DFT results

When interstitial hydrogen near the interface of a pseudomorphic Si0.5Ge0.5 layer on Si(001) (depth 1.4 Å in Si (interface 1), bonded to 2 Si in charge state +1 and to 1 Si in charge state -1) is calculated with HISS (remark: one site in one model; the same calculation in HSE06 missed its lab check), the E_t − E_v (+1/-1), Si0.5Ge0.5 is 0.44 eV.

When the silicon dangling-bond defect with one germanium, one oxygen and one silicon neighbor close to the interface of SiO2 on Si0.5Ge0.5(001) strained to the silicon lattice constant (Si0.5Ge0.5 side of interface 2, d = 0.7 Å) is calculated with HISS (remark: one site in one model; the same calculation in HSE06 failed its lab check on Si and SiC), the E_t − E_v (+1/0), Si0.5Ge0.5 is 0.21 eV.